Simulation summary

short-circuited capacitor of tetragonal P4mm PbTiO3(001) with Co-terminated CoAl(001) electrodes, 16 cation planes thick, ending in TiO2 below and PbO above, CsCl-type CoAl strained to fit the film, abrupt single-domain model, polarized away from the top interface, at the interface that the polarization points toward
functional: r2SCAN+rVV10
remark: not checked against measurements
areal density of contacts from the film's O to the electrode's Co: 13.3 per nm²
shortest length of contacts from the film's O to the electrode's Co: 1.91 Å
mean length of contacts from the film's O to the electrode's Co: 1.91 Å
areal density of contacts from the film's Ti to the electrode's Co: 26.6 per nm²
shortest length of contacts from the film's Ti to the electrode's Co: 2.57 Å
mean length of contacts from the film's Ti to the electrode's Co: 2.57 Å